Calculated properties

ZnMg3Cd2S6 (#6) | r2SCAN meta-GGA (remark: doubtful: it includes the strain energy of another functional's geometry) | energy relative to the composition-weighted average of CdZn2S3 and CdMg2S3 in their R3m forms 4.468 meV atom⁻¹